Simulation summary

| Formula | Symmetry | System | Functional | Remark | Result |
|---|---|---|---|---|---|
| bare hexagonal La2O3(0001) after exchange of 0.8 O/nm², each for 2 Br | - | reaction O(surface) + Br2(g) → 2 Br(surface) + 1/2 O2(g), cell area 1.20 nm² | RPBE//r2SCAN+rVV10 | not checked against measurements | integral reaction energy at this coverage, averaged from zero coverage -0.41 eV |
| cubic calcium difluoride | - | hydrogen–lanthanum complex (H_i–La_Ca), charge 0, C4v symmetry, local vibrational mode: the highest of 2, mainly a stretch of La-H | RPBE at r2SCAN's lattice | - | harmonic wavenumber 1096 cm-1 |
| Mn-for-Si substitution at the (111) twin boundary of MnP-structure NiSi | - | solute concentration per unit boundary area: 0.88 nm⁻² | r2SCAN meta-GGA | not checked against measurements; the solute's site lies off the boundary plane | lowest segregation energy relative to the same kind of site in bulk NiSi (negative if bound) 0.01 eV |
| a-In-Zn-O (cation ratio In:Zn = 2:1) | - | In atom (bonded to 5 O; to 6 O without the defect; 2.77 Å from the defect) at an O vacancy holding one H (charge +1; as H on metal; the missing O was bonded to 4 In; nearest metals In at 2.1 Å, In at 2.2 Å, In at 2.4 Å, In at 2.8 Å and Zn at 3.7 Å) | r2SCAN meta-GGA | such values missed their lab check, which had only other elements; a learned potential made the glass; the structure isn't a minimum in HSE06 | ¹¹⁵In NQCC (C_Q) -98 MHz; EFG tensor asymmetry 0.48 |
| bilayer of GaSe-type Ga2SSe (Se-Ga-Ga-S from the bottom) on PtSe2 in AbC BccB stacking | - | stacking order: bottom → top, anions: uppercase, in-plane lattices: strained to match | r2SCAN+rVV10 | not checked against measurements | valence band edge vs. the vacuum level above the top surface (at 0.21 of the way along Γ→K) -5.884 eV; contribution of layer 1 from the bottom to the valence band maximum 60 %; contribution of layer 2 from the bottom to the valence band maximum 40 %; conduction band minimum at 0.75 of the way along Γ–K relative to the top vacuum level -4.467 eV; layer 1 contribution to the CBM (layers counted from the bottom) 99 %; layer 2 contribution to the CBM (layers counted from the bottom) 1 % |
| the gas-phase ligand exchange IrCl(CO)3 + Al(C2H5)3 → Ir(C2H5)(CO)3 + Al(C2H5)2Cl | - | - | ωB97M-V//ωB97X-D3(BJ) | not checked against measurements | ΔHr(T = 298 K) -57.8 kJ/mol; ΔGr at 1 bar and 100 °C -62.2 kJ/mol; ΔGr at 1 bar and 200 °C -63.5 kJ/mol; ΔGr at 1 bar and 300 °C -64.8 kJ/mol; ΔGr at 1 bar and 400 °C -66.0 kJ/mol |
| regular Si-Si bond with an added H atom near the SiO2/relaxed Si0.25Ge0.75(001) interface | - | 0.7 Å deep in Si0.25Ge0.75, measured from interface 2 | HSE06 hybrid DFT | one site in one model; shallow levels aren't counted; the passivant doesn't stay bonded at the defect; the defect moves or rebonds away from this site; its rebonding leaves an atom further out short of a bond | equilibrium charge state with EF = E_VBM of Si0.25Ge0.75 1 e; stable charge state at the CBM of Si0.25Ge0.75 -1 e |
| a-In-Ga-O (cation ratio In:Ga = 1:2) | - | In atom (bonded to 6 O; to 5 O without the defect; 2.85 Å from the defect) at interstitial H (charge -1; as a hydroxyl; nearest metals Ga at 2.5 Å, Ga at 2.6 Å, In at 2.8 Å, In at 3.0 Å and In at 3.1 Å) | HSE06 on r2SCAN geometries | such values missed their lab check, which had only other elements; a learned potential made the glass; metals trap two of the electrons, and in HSE06 such forms are almost never as stable as charge +1; includes a lasting rearrangement of the glass | ¹¹⁵In NQCC (C_Q) 201 MHz |
| Co(0001) (clean) | - | band of the skeletal bend at CH bonded to two C and Co (mixed with the Co-C stretch of CH bonded to two C and Co; the lower in wavenumber of 2 such; one mode per cell) at the reacting site after the step aniline → NHPh* + H* (aniline dissociates at a bond to H), simulation cell of 0.8 nm² | rev-vdW-DF2 | such values missed their lab check in r2SCAN+rVV10; the product may have lower forms | harmonic wavenumber 478 cm-1 |
| MgSiO3 glass | - | reaction Mg-O + HCl → Mg-Cl + H-O of one molecule with one Mg-O bond, at one 1.88 Å bond picked for a low product, with the attacked Mg bonded to 4 O, and the leaving O to 1 Si and 2 Mg at angles of 118° and 119° to the bond, in the product | r2SCAN+rVV10 | a learned potential made the glass; other bonds change too; the molecule splits at another bond first; the attacked bond doesn't fully break | Bader charge on the attacked Mg atom 1.71 e; Bader effective charge of the departing O atom -1.52 e; q_Bader(Cl of the molecule) -0.83 e; Bader charge on the transferred H atom 0.67 e |
| beta-gallium sesquioxide | #12 | vacancy–zirconium complex (Va_Ga–Zr_Ga), 4-fold O-coordinated Ga site (mean distance 1.84 Å) and 4-fold O-coordinated Ga site (mean distance 1.84 Å), total magnetic moment 2 μB for q = +2 and 1 μB for q = +1 | HSE06 + one-dimensional multiphonon theory | the same atoms are lower as another defect; one charge is never the lowest (negative U); the pair isn't bound at some charges; the carrier changes its orbital on the way; one vibration describes it poorly; from an extrapolated curve; other routes probably dominate; such values missed their lab check badly, and real capture can be far faster | electron trapping cross-section at 300 K, direct multiphonon mechanism, trap charge +2 before capture 6e-17 cm²; electron trapping cross-section at 150 K, direct multiphonon mechanism, trap charge +2 before capture 6.2e-17 cm²; electron trapping cross-section at 450 K, direct multiphonon mechanism, trap charge +2 before capture 5.5e-17 cm²; direct multiphonon rate coefficient for electron capture at T = 300 K into the defect with initial charge q = +2 1.4e-09 cm³/s; apparent activation energy for thermally activated electron capture, from σn(T) near 300 K, capture at charge +2 0.00 eV |
| interstitial O at the Σ27 35.4° asymmetric GB (1 -4 1)/(-11 -4 5) in fcc Ir | - | position 88 in the MLIP stability order of 123 sites (most stable = 1), coverage of 1.06 solute atoms per nm² | r2SCAN meta-GGA | - | min. O-Ir interatomic distance, d_min 1.96 Å; QTAIM (Bader) atomic charge of the O solute -0.95 e; V_Voronoi(O solute) 11.0 Å3 |
| AlN(10-10), with one NH2 on each top Al and one H on each top N | - | surface N atom (bonded to 2 H and Al, and to Ti of the adsorbate; 0.1 Å above the adsorbate-free surface's top heavy atom) beside the adsorbed product of the step N-H* + TiCl4 → N-TiCl3* + HCl, coverage 1.08 per nm² | r2SCAN ΔSCF on r2SCAN+rVV10 geometries | its lab check passed, but had no case like this; the product may have lower forms | N 1s core-level binding energy (CLBE, from the surface's pre-adsorption vacuum level, aligned to one measured peak) 402.36 eV; binding energy offset of the nitrogen 1s photoemission peak from the substrate's own peak 1.49 eV; initial-state term of ΔEB(N 1s) relative to the substrate line 0.63 eV; final-state term of ΔEB(N 1s) relative to the substrate peak 0.86 eV |
| (101) face of alpha-cristobalite SiO2 carrying 4.9 hydroxyls per square nanometre as single silanols | - | C atom (in C12H14O3Y; bonded to 3 C and Y; C-C 1.41 to 1.49 Å, C-Y 2.71 Å) of the adsorbed product of the step O-Y(MeCp)2* + O3 → O-Y(MeCp)(MeCpO3)* (earlier: Y(MeCp)3 binds at O-H and loses MeCp as MeCpH), adsorbate coverage of 0.61 per nm² | PBEsol ΔSCF on r2SCAN+rVV10 geometries | not checked against measurements; the product may have lower forms | core-level C 1s binding-energy shift (relative to C bonded to 3 C and Y in gaseous Y(MeCp)3) 0.52 eV |
| Al2O3/Al0.25Ga0.75N(0001) interface | - | O atom (bonded to 3 Al at 1.71 to 1.86 Å; 5.0 Å from the defect's centre; 5.1 Å into the amorphous Al2O3 from the interface at the Ga face (0001) of Al0.25Ga0.75N) at an O vacancy (charge 0; 3.6 Å into the amorphous Al2O3 from the interface at the Ga face (0001) of Al0.25Ga0.75N) in a stack | HSE06 ΔSCF | atoms' shifts narrowly missed their lab check; one small model of the interface; the glass has partly ordered | O 1s CLS vs. the same atom with the defect absent -0.03 eV |
| in-plane diffusion of In in the Σ3 (112)/[1-10] symmetric tilt GB of BCC Mo | - | - | RPBE | the same calculation in r2SCAN missed its lab check | segregation energy relative to the most stable site in bulk Mo (negative = favourable) -0.21 eV |
| diamond cubic Si | Fd-3m | Au on Si's site next to Sn on Si's site, charge +1, spin 1, about C3v symmetry, nucleus: Si with 4 Si at 2.35 to 2.36 Å, 5.94 Å from the atom with the most spin, mean of 6 alike | DD-PBE0 on HSE06 geometries | the ground state is unsure | net spin within the atom's Voronoi cell 0.031 electrons |
| reconstructed, unterminated β-Si3N4(0001) slab | - | one impact of a neutral 50 eV Ar atom, θ = 30°, impact parameters 0.99 Å to N at 1.7 Å below the top and 1.98 Å to Si at 1.9 Å below the top, T = 0 K | r2SCAN molecular dynamics | not checked against measurements; one trajectory, not a mean | final translational energy E_f of scattered Ar 4.96 eV; fraction of incident energy retained by the reflected Ar 9.9 %; final polar angle of the scattered Ar atom relative to the surface normal 13 degrees; Ar scattering angle on reflection (0 = undeflected) 149 degrees |
| hydroxylated α-Al2O3(0001), with 15.3 bridging OH per nm² | - | band of the O-H stretch of hydrogen-bonded OH bonded to two Al (the lower in wavenumber of 2 such; one mode per cell) at the reacting site after the step O-H* + Si(nPr)Cl3 → O-Si(nPr)Cl2* + HCl, 1.4 nm² cell | rev-vdW-DF2 | not checked against measurements; the product may have lower forms | surface-normal component of the infrared intensity per cell 0.0 km/mol |
| periclase (magnesium monoxide) | - | scandium–boron complex (Sc_Mg–B_Mg), charge +2, Cs symmetry, local vibrational mode: the highest of 4 | r2SCAN meta-GGA | its lab check passed, but had no case like this | harmonic wavenumber 1151 cm-1; harmonic local-mode frequency with boron-10 substituted for the defect's boron-11 atom 1193 cm-1 |
| Zn4SeS3 | #215 | erbium-for-zinc substitution (Er_Zn), chemically ordered alloy | DD-RSH-CAM | the carriers may be the host's own; this method missed its lab check; 4f levels left out | charge-state transition level (+/-) referenced to the VBM 3.48 eV; charge-state transition level (+/-) under the CBM 0.23 eV |
| H(ads) on Rh(211) predosed with Si to 3.7 atoms per nm² | - | A = 1.07 nm² | RPBE//rev-vdW-DF2 | the same calculation in rev-vdW-DF2 missed its lab check on clean surfaces | E_f [reference species: H2(g)] -0.44 eV; change in adsorption energy relative to the clean surface (positive = weaker binding) -0.01 eV |
| a-In-Ga-O (cation ratio In:Ga = 3:1) | - | O atom (bonded to 4 In; 2.98 Å from the defect) at an O vacancy (charge 0; the missing O was bonded to 3 In; nearest metals In at 1.6 Å, In at 1.8 Å, In at 2.3 Å, Ga at 3.6 Å and In at 3.8 Å) | LAK on r2SCAN geometries | such values missed their lab check; a learned potential made the glass | NQCC C_Q for ¹⁷O 0.82 MHz |
| ZnInGaO4 | R3m | Co on Zn's site, ordered model, neutral, 3 unpaired electrons, averaged over directions | HSE06 (partly with r2SCAN force constants) + T-matrix and Boltzmann transport | the same calculation in r2SCAN missed its lab check; leaves out scattering by the defect's spin or reorientation; the real, disordered material conducts heat much less well | lattice heat conductivity for 1 × 10¹⁷ defects per cubic centimetre at 300 K 24.6 W/m·K; κL at 300 K with 1 × 10¹⁸ defects/cm³ 24.6 W/m·K; phononic thermal conductivity at 300 K with 1 × 10¹⁹ defects per cubic centimetre 24.6 W/m·K; kph (300 K, defect conc. 1e20 cm⁻³) 24.4 W/m·K; lattice thermal conductivity (LTC) with 1 × 10^21 defects/cm^3 at T = 300 K 23.0 W/m·K |
| ZB gallium monoarsenide | - | platinum-for-gallium substitution (Pt_Ga), charge -2, spin 1/2, about Cs symmetry, nucleus: As with 1 Pt at 2.42 Å and 3 Ga at 2.43 to 2.44 Å, 2.42 Å from the atom with the most spin | HSE06 hybrid DFT | rough, as it's sensitive to the k-mesh | arsenic-75 quadrupolar coupling constant CQ -12.8 MHz; asymmetry parameter of the electric-field-gradient (EFG) tensor 0.41 |
| H-covered InP(001)-2×2 | - | reaction SiH4(g) + H* → SiH3* + H2(g) (exchange with a surface group; the molecule's H atom bonds to the surface group's H atom, and the rest of the molecule stays on the surface) at a surface P atom, one hydrogen atom per dimer, 1.39 nm² surface cell | r2SCAN+rVV10 | - | d(H–H) at the TS (bond formed) 1.16 Å; TS bond length of the Si–H bond that is cleaved 1.67 Å; TS bond length of the P–H bond that is cleaved 1.59 Å; lower bound on the imaginary frequency of the transition state 799 cm-1 |
| vacancy on an As site with H incorporated, near the interface of Al2O3 on GaAs(001) with Ga termination | - | 1.7 Å into the GaAs from interface 1, its upper cation-terminated (001) face against Al2O3 | r2SCAN meta-GGA | one site in one model; one charge is only metastable; the glass itself may hold the carrier; the passivant doesn't stay bonded at the defect; includes a wider rearrangement of the stack; its depth differs with its charge; the same calculation in HSE06 missed its lab check | (0/-2) charge transition level above the VBM of GaAs 1.23 eV |
| a-Ga-Zn-O (cation ratio Ga:Zn = 2:1) | - | O atom (bonded to 1 Ga and 3 Zn; 3.40 Å from the defect) at interstitial H (charge -1; as H on metal; nearest metals Zn at 1.7 Å, Ga at 1.7 Å, Ga at 2.8 Å, Ga at 3.0 Å and Ga at 3.4 Å) | LAK on r2SCAN geometries | such values missed their lab check; a learned potential made the glass; usually not the lowest form at this charge | NQCC C_Q for ¹⁷O 2.17 MHz |
| amorphous In-Ga oxide (In:Ga = 2:1) | - | O atom (neighbours Ga at 1.97 Å (which has 4 O), In at 2.17 Å (5 O), In at 2.22 Å (6 O), In at 2.24 Å (5 O); 2.65 Å from the defect) at an O vacancy (charge 0; the missing O was bonded to 4 In; nearest metals In at 1.8 Å, In at 1.9 Å, In at 2.4 Å, In at 2.5 Å and Ga at 3.5 Å) | LAK on r2SCAN geometries | such values missed their lab check; a learned potential made the glass | NQCC C_Q for ¹⁷O 1.69 MHz; EFG tensor asymmetry 0.51 |
| a-In-Zn-O (cation ratio In:Zn = 1:1) | - | O atom (bonded to 3 In and 2 Zn; 2.92 Å from the defect) at interstitial H (charge -1; as a hydroxyl; nearest metals Zn at 2.3 Å, Zn at 2.5 Å, In at 2.8 Å, Zn at 3.3 Å and In at 3.3 Å) | LAK on r2SCAN geometries | such values missed their lab check; a learned potential made the glass; it may ionize in a larger cell; metals trap two of the electrons, and in HSE06 such forms are almost never as stable as charge +1 | NQCC C_Q for ¹⁷O 0.88 MHz |
| one B guest atom on free-standing monolayer 1H-WSe2 with a top-and-bottom pair of V_Se (closest possible) | - | - | r2SCAN+rVV10 | barely checked against measurements | atomic binding energy at the strongest binding site (free-atom reference, exothermic positive) 5.73 eV; lowest-energy-site energy relative to adsorption on the pristine layer -3.68 eV |
| borophosphosilicate glass with three B and two P to 14 Si (modelled as Si28B6P4O75) | - | reaction Si-O + H2S → Si-SH + H-O of one molecule with one Si-O bond, mean over 3 typical bonds | r2SCAN on r2SCAN+rVV10 geometries | barely checked against measurements; the glass is a bond-switching model; probably about 0.2 eV too low, to judge by coupled cluster on molecules | ΔE‡ (relative to the separated gas molecule and glass) 2.54 eV; Ea (from the molecule's lowest state next to the bond) 2.01 eV |